Relaxed structures from a DFT study of a free-standing (111) film of 5 cation layers cut from polar orthorhombic (Pca21) Hf0.5Zr0.5O2; polar axis c, Hf and Zr in alternate planes, with 3 NH3 taken up on each face per 45 Å² cell

They can include metastable forms, forms that only their symmetry keeps from distorting, and reference structures, such as a clean host or a free molecule. Many lattices were held, and may come from another functional. Learned potentials proposed many of the starting structures, and made any amorphous part.

A film (18 H, 10 Hf, 6 N, 40 O and 10 Zr atoms), relaxed in r2SCAN+rVV10:
84
Lattice="7.1419 0 0 3.5415 6.3552 0 0 0 33.1" pbc="T T F"
H 5.492 1.579 7.021
N 5.541 2.158 7.852
H 3.243 5.395 8.125
H 4.111 3.972 8.155
H 6.346 1.837 8.392
H 4.72 1.94 8.425
H 2.496 3.946 8.395
H 6.241 4.074 8.457
H 7.332 5.345 8.547
N 3.336 4.487 8.566
N 6.547 4.885 8.996
H 5.777 5.575 9.095
O 1.048 0.165 9.978
O 3.599 2.28 10.202
O 8.737 5.901 10.191
O 6.933 2.537 10.755
Zr 3.481 5.006 10.913
Zr 1.841 1.628 11.083
Hf 5.201 1.39 11.154
Hf 7.25 4.61 11.213
O 9.07 3.743 11.724
O 3.383 0.238 11.833
O 5.206 4.402 11.772
O 6.587 0.154 12.239
O 4.695 2.049 13.008
O 1.605 1.51 13.121
O 7.245 4.538 13.354
Zr 3.505 0.472 13.966
Zr 5.386 3.709 13.997
O 3.401 4.501 13.988
Hf 8.855 3.389 14.108
Hf 7.207 0.277 14.211
O 6.968 2.293 14.718
O 5.446 5.771 14.753
O 5.236 0.092 14.857
O 2.952 2.081 15.184
O 8.277 4.059 15.957
O 5.161 3.502 16.051
O 7.262 0.233 16.364
Zr 7.059 2.485 16.896
O 3.405 0.141 16.968
Zr 8.95 5.711 16.997
Hf 5.255 5.377 17.076
Hf 3.618 2.274 17.158
O 5.451 1.432 17.715
O 3.387 4.293 17.668
O 1.64 2.112 17.816
O 6.512 4.084 18.148
O 4.663 6.046 18.927
O 8.737 5.497 19.038
O 3.676 2.261 19.308
Zr 1.826 1.349 19.925
O 6.949 2.146 19.949
Zr 3.467 4.485 19.86
Hf 5.249 1.045 20.073
Hf 7.179 4.279 20.138
O 6.931 6.298 20.584
O 9.011 3.416 20.699
O 5.197 4.116 20.806
O 10.016 6.066 21.15
O 1.56 1.097 21.925
O 4.58 1.751 21.882
O 7.272 4.315 22.308
Zr 3.449 0.147 22.838
Hf 1.635 2.913 22.939
Zr 5.376 3.43 22.878
O 3.289 4.125 23.024
Hf 10.614 6.29 23.125
O 6.877 2.041 23.433
O 5.353 5.413 23.569
O 8.708 6.225 23.844
O 2.702 1.598 24.125
H 3.899 2.318 24.879
H 8.517 4.868 24.861
N 8.371 3.852 25.05
N 4.815 2.818 25.106
H 1.369 0.819 25.239
H 5.46 2.109 25.434
H 7.436 3.693 25.407
N 0.523 0.264 25.462
H 9.045 3.493 25.715
H 4.666 3.519 25.822
H 4.379 5.784 25.939
H 7.054 0.785 26.079

A film (18 H, 10 Hf, 6 N, 40 O and 10 Zr atoms), relaxed in r2SCAN+rVV10:
84
Lattice="7.1419 0 0 3.5415 6.3552 0 0 0 33.1" pbc="T T F"
H 5.513 1.585 7.008
N 5.557 2.156 7.845
H 3.242 5.39 8.122
H 4.119 3.971 8.156
H 6.36 1.833 8.385
H 4.734 1.931 8.411
H 2.504 3.938 8.4
H 6.249 4.071 8.456
H 7.339 5.342 8.54
N 3.341 4.484 8.567
N 6.555 4.884 8.993
H 5.785 5.574 9.091
O 1.056 0.164 9.977
O 3.605 2.278 10.199
O 8.744 5.903 10.19
O 6.94 2.537 10.753
Zr 3.488 5.007 10.913
Zr 1.847 1.628 11.083
Hf 5.207 1.392 11.152
Hf 7.257 4.611 11.211
O 9.077 3.743 11.721
O 3.39 0.238 11.833
O 5.213 4.401 11.77
O 6.595 0.155 12.237
O 4.702 2.05 13.008
O 1.613 1.511 13.12
O 7.253 4.537 13.353
Zr 3.514 0.472 13.965
Zr 5.394 3.708 13.996
O 3.41 4.501 13.985
Hf 8.863 3.39 14.106
Hf 7.214 0.276 14.209
O 6.977 2.292 14.715
O 5.453 5.771 14.752
O 5.245 0.092 14.855
O 2.96 2.081 15.184
O 5.169 3.502 16.048
O 8.288 4.059 15.957
O 7.27 0.232 16.365
Zr 7.071 2.479 16.888
O 3.414 0.139 16.964
Zr 8.957 5.712 17.003
Hf 5.263 5.377 17.071
Hf 3.623 2.274 17.157
O 5.459 1.439 17.713
O 3.4 4.292 17.673
O 1.648 2.112 17.818
O 6.525 4.08 18.141
O 4.69 6.045 18.928
O 8.744 5.511 19.038
O 3.675 2.246 19.313
Zr 1.833 1.35 19.932
O 6.967 2.134 19.945
Zr 3.484 4.484 19.865
Hf 5.259 1.053 20.082
Hf 7.16 4.263 20.122
O 6.944 6.28 20.59
O 9.005 3.436 20.695
O 5.2 4.095 20.798
O 10.054 6.073 21.143
O 4.6 1.733 21.898
O 1.639 1.148 21.954
O 7.262 4.297 22.317
Zr 3.473 0.086 22.782
Hf 8.752 2.96 22.92
Zr 5.353 3.4 22.985
O 3.284 4.1 23.039
Hf 10.603 6.291 23.129
O 6.902 1.998 23.417
O 5.346 5.456 23.507
O 8.694 6.181 23.819
O 2.76 1.604 24.191
H 3.54 2.065 24.625
H 8.458 4.821 24.92
N 4.979 2.97 25.101
N 8.293 3.807 25.053
H 7.324 3.646 25.333
H 1.273 0.754 25.369
N 0.455 0.145 25.467
H 5.457 2.207 25.563
H 8.914 3.427 25.757
H 4.484 3.512 25.799
H 4.336 5.629 25.858
H 6.919 0.563 26.092
